DFT results

r2SCAN+rVV10 predicts that Ba2NiAlN3 (space group P2_1/c) has a magnetic moment per atom of 0.00 μB/atom. r2SCAN meta-GGA gives PdAl2O4 (space group C2/m) a density of 5.23 g/cm3, an energy relative to competing phases of 51 meV atom⁻¹ and an E_coh of 5.72 eV atom⁻¹. r2SCAN meta-GGA predicts that In2MoO6 (space group C2/c) has a calculated minimum direct band gap of 2.68 eV. HSE06 hybrid DFT predicts that BiFe2SbO6 (space group Cmc2_1) has a HSE06 mean altermagnetic band splitting of 0.018 eV. r2SCAN meta-GGA gives ScZrN (space group I-4m2) a density of 5.13 g/cm3, an energy relative to competing phases of 87 meV atom⁻¹, an E_coh of 6.21 eV atom⁻¹ and a DOS at the Fermi level of 0.70 per eV per atom. r2SCAN+U+rVV10 gives La2CoSnO6 (space group P2_1/c) a maximum atomic magnetic moment μ_max of 2.55 μ_B, a magnetic polarization J of 0.00 T and a ferromagnetic stabilization energy relative to the lowest competing magnetic order of -65.8 meV per magnetic atom. r2SCAN+rVV10 predicts that BiNiO2F (space group Imma) has an atomic volume of 12.3 Å³/atom. r2SCAN+rVV10 gives Ti2Ni3Bi3 (space group P4/mmm) an atomic volume of 19.8 Å³/atom. r2SCAN+rVV10 gives AlNbMoO7 (space group P-1) a density of 4.94 g/cm3, an energy relative to competing phases of 14 meV atom⁻¹ and an E_coh of 6.35 eV atom⁻¹. As measured, CuO (tenorite, C2/c) has a density of 6.4 g/cm³. HSE06 hybrid DFT gives CuO (space group C2/c) a calculated minimum direct band gap of 2.91 eV, a density of 6.79 g/cm3 and an energy relative to competing phases of 86 meV atom⁻¹. r2SCAN meta-GGA predicts that Au2ScRuO6 (space group C2) has an E_form of -1.34 eV atom⁻¹. r2SCAN meta-GGA predicts that Sr5CaRu3H18 (space group I-4m2) has an E_form of -0.70 eV atom⁻¹. r2SCAN meta-GGA predicts that Pd8Pb(411) surface (space group I4/mmm) has a surface energy σ of 1.45 J/m². HSE06 hybrid DFT predicts that alpha-AgVO3 has a calculated band gap of 3.17 eV. HSE06 hybrid DFT gives CaScVO4 (space group Pnma) a calculated minimum direct band gap of 3.04 eV. r2SCAN+rVV10 predicts that GaP3N6 (space group P2_12_12_1) has a magnetic moment per atom of 0.00 μB/atom.